{"formula": "MnNi₂Al₃", "sg": "P4/mmm", "case": "(110)-oriented surface, film thickness 7.9 Å", "xc": "optPBE-vdW", "density of states within about 0.2 eV of the Fermi level [states/eV per atom]": 0.496, "spin polarisation near the Fermi level [%]": -5.98, "largest spin moment on one atom [μB]": 2.924}
{"formula": "Ga₅P₂AsSb₂", "sg": "Imm2", "case": "(010)-oriented surface, film thickness 8.1 Å", "xc": "HISS", "ionization potential [eV]": 5.26}
{"formula": "CaPtZn₃", "case": "(110) slab, ~10 Å slab cut parallel to {112} of the tetragonal parent structure, with La occupying the outermost Ca sites", "xc": "EV93", "work function [eV]": 2.75}
{"formula": "Sc4Ru3In", "sg": "P4/mmm", "case": "Zr substituting for Sc, 1 in 16", "xc": "PET-OMat-S (machine-learned potential)", "substitution energy [eV]": -0.08}
{"formula": "PdCoO₂ delafossite", "case": "point defect Pt(Pd), 14.3% Pt doping", "xc": "BLYP", "density of states within about 0.4 eV of the Fermi level [states/eV per atom]": 0.311}
{"formula": "PdCrO₄", "sg": "I4₁md", "case": "(110)-oriented surface, film thickness 6.7 Å", "xc": "r²SCAN", "largest spin moment on one atom [μB]": 1.701}
{"formula": "RbScS₂", "sg": "R3̄m", "case": "(112̄0)-oriented surface, film thickness 5.7 Å", "xc": "HSE06", "surface energy [J/m²]": 0.59}
{"formula": "NpAsS", "sg": "P4/nmm", "case": "(100)-oriented surface, film thickness 3.8 Å", "xc": "SOGGA", "work function [eV]": 4.28}
{"formula": "YSc5P6", "sg": "C2/m", "xc": "HSE06", "density of states within about 0.4 eV of the Fermi level [states/eV per atom]": 0.079}
{"formula": "Ti6Co5Cu", "sg": "Immm", "xc": "r²SCAN", "net magnetic moment [μB per atom]": 0.30}
{"formula": "InSiTe₃", "sg": "P3̄1m", "case": "atomically thin sheet, 3 ML", "xc": "r2SCAN+D3(BJ)", "ionization potential [eV]": 5.38}
{"formula": "ordered LaP₀.₂As₀.₈", "sg": "Immm", "xc": "HSE06", "remark": "doubtful: it includes the strain energy of another functional's geometry", "formation energy [eV per atom]": -1.80}
{"formula": "Mo₂ReSnS₈", "sg": "Imm2", "case": "point defect W(Mo), 1/4 substitution", "xc": "HSE06", "density of states within about 0.4 eV of the Fermi level [states/eV per atom]": 0.056}
{"formula": "cubic perovskite BaNbO₃", "case": "point defect Mn(Nb), 25% Mn doping", "xc": "r²SCAN", "lattice constant a [Å]": 4.116, "mean distance from the doped site to its 6 nearest neighbours [Å]": 2.167, "change in volume per atom [%]": 1.161}
{"formula": "RbLiZnO₂", "sg": "C2/m", "xc": "BEEF-vdW", "remark": "doubtful: it includes the strain energy of another functional's geometry", "formation energy [eV per atom]": -1.58}
{"formula": "RuB", "sg": "P-6m2", "case": "(11-20) surface, 5.7 Å film", "xc": "PBEsol", "surface energy [J/m²]": 3.43}
{"formula": "ordered Ge₀.₂₅Si₀.₇₅", "sg": "P4̄m2", "xc": "HSEsol", "theoretical band gap [eV]": 0.99}
{"formula": "MgSeO₄", "sg": "Pnma", "case": "point defect Au(Mg), 1/8 substitution", "xc": "PBEsol", "net spin moment of the cell [μB]": 1, "largest spin moment on one atom [μB]": 0.508}
{"formula": "zinc-blende BeSe", "sg": "F-43m", "case": "Bi substituting for Se, 1 in 27", "xc": "LDA", "remark": "doubtful", "net spin moment of the cell [μB]": 0.250, "largest spin moment on one atom [μB]": 0.049}
{"formula": "Sr2Ni3", "sg": "Cmce", "case": "(110) surface, 4.5 Å film", "xc": "mBEEF", "work function [eV]": 1.96}
{"formula": "Mg₃IrCu₂", "sg": "P3̄m1", "case": "point defect Ni(Cu) (site 3 of 3), 1/12 substitution", "xc": "HSE06", "density of states within about 0.4 eV of the Fermi level [states/eV per atom]": 0.289}
{"formula": "Lu₃Te₂SeH₃", "sg": "R32", "xc": "DSH", "theoretical band gap [eV]": 2.29}
{"formula": "Ti4Nb4Zn", "sg": "I4/mmm", "case": "(100) surface, 9.4 Å film", "xc": "r²SCAN", "density of states within about 0.2 eV of the Fermi level [states/eV per atom]": 1.244}
{"formula": "ordered PbSi₁.₅Ge₂.₅", "sg": "Imm2", "xc": "PET-OMAD-S (machine-learned potential)", "shear modulus (Hill average) [GPa]": 29.69, "Young's modulus (Hill average) [GPa]": 76.14, "highest zone-centre vibration of the computed cell [cm⁻¹]": 377.0, "energy of mixing from PbSi4 and PbGe4 in the Imm2 structure [meV/atom]": -8.238, "Poisson's ratio (Hill average)": 0.282, "longitudinal speed of sound in a polycrystal [km/s]": 4.118}